Computed values

A (10-10)-oriented surface of hexagonal intermetallic HfPtAl [P-62m, No. 189] (6.1 Å thick) was studied in DFT-LDA, where its WF equals 4.21 eV.
A (111)-oriented surface of cubic intermetallic IrRh3 [Pm-3m, No. 221] (4.4 Å thick) was studied in DFT (PBEsol), where its WF equals 5.40 eV.
The (110) surface of MnAgAl2 [P4/mmm] (9.8 Å film) was studied in DFT-LDA, where its WF equals 4.81 eV.
A (110)-oriented surface of tetragonal intermetallic Mg3PtPd2 [P4/mmm, No. 123] (12.7 Å thick) was studied in vdW-DF-cx, where its WF equals 3.80 eV.
A 2D sheet of ZrReSe4 (zirconium rhenium selenide) was studied in r²SCAN+D3(BJ)-ATM, where its WF equals 5.46 eV.
A (101)-oriented surface of tetragonal Fe2Ge (iron germanide) [I4/mmm, No. 139] (11.3 Å thick) was studied in r²SCAN+rVV10, where its WF equals 3.89 eV.
Within vdW-DF2, the (100) surface of Y2IrNiAl [Imm2] (4.1 Å film) is found to have a WF of 3.56 eV.
Within r2SCAN meta-GGA, a (10-10) film of Y6MnSn2 (about 14 Å thick (on the ordered crystal's own axes), with Pb for the outermost Sn) is found to have a WF of 3.19 eV.
Within GAM, a (11-20)-oriented surface of rhombohedral Cr2GaN (chromium gallium nitride) [R3m, No. 160] (4.2 Å thick) (remark: doubtful: the cells may be in different spin or electronic states, so their differences needn't come from the stated change) is found to have a WF of 4.25 eV.
A (110)-oriented surface of orthorhombic intermetallic CaNiIn4 [Cmcm, No. 63] (4.2 Å thick) was studied in DFT-LDA, where its WF equals 4.07 eV.
Within DFT-LDA, a (11-20)-oriented surface of rhombohedral YHfP2 (yttrium hafnium phosphide) [R-3m, No. 166] (7.6 Å thick) is found to have a WF of 3.98 eV.
A (10-11)-oriented surface of hexagonal ScCr6Ge6 (scandium chromium germanide) [P6/mmm, No. 191] (11.5 Å thick) was studied in r2SCAN meta-GGA (remark: doubtful: the cells may be in different spin or electronic states, so their differences needn't come from the stated change), where its WF equals 4.63 eV.
A (100)-oriented surface of CrB-type ScGa (15.8 Å thick) was studied in HISS, where its WF equals 3.88 eV.
A (010)-oriented surface of orthorhombic intermetallic La2IrPd [Amm2, No. 38] (5.9 Å thick) was studied in optB88-vdW, where its WF equals 2.77 eV.
A (10-10)-oriented surface of hexagonal Hf3Zr3GaSb2 (hafnium zirconium gallium antimonide) [P-62m, No. 189] (6.5 Å thick) was studied in DFT (PBEsol), where its WF equals 3.85 eV.
Within AM05, a (11-20)-oriented surface of rhombohedral BaOsF6 (barium osmium fluoride) [R-3, No. 148] (3.7 Å thick) is found to have a WF of 4.53 eV.
A (10-10) film of Zr6AlAs2 (about 13 Å thick (on the ordered crystal's own axes), with Ti for the outermost Zr) was studied in HISS, where its WF equals 3.46 eV.
The (100) surface of Pd7BiTe2 [I4/mmm] (6.5 Å film) was studied in r2SCAN meta-GGA, where its WF equals 4.50 eV.
A (100)-oriented surface of orthorhombic intermetallic Mg8Pd2Sn3 [Cmmm, No. 65] (8.7 Å thick) was studied in r2SCAN meta-GGA, where its WF equals 3.98 eV.
The (100) surface of NbNiAl2 [I-4m2] (3.8 Å film) was studied in HSE06 hybrid DFT (remark: doubtful), where its WF equals 3.93 eV.
A (11-20)-oriented surface of rhombohedral intermetallic Sc4Pt2AuAg [R-3m, No. 166] (4.7 Å thick) was studied in r2SCAN meta-GGA, where its WF equals 3.53 eV.
A (010)-oriented surface of monoclinic Sc3Hf2ZrN6 (scandium hafnium zirconium nitride) [C2/m, No. 12] (14.3 Å thick) was studied in r2SCAN meta-GGA, where its WF equals 2.56 eV.
Within HSE06 hybrid DFT, a (001)-oriented surface of monoclinic intermetallic CaIrGaAl [C2/m, No. 12] (21.3 Å thick) is found to have a WF of 3.85 eV.
Within DFT (PBEsol), a (100)-oriented surface of tetragonal MgY2S3 (magnesium yttrium sulfide) [I4/mmm, No. 139] (7.6 Å thick) is found to have a WF of 3.01 eV.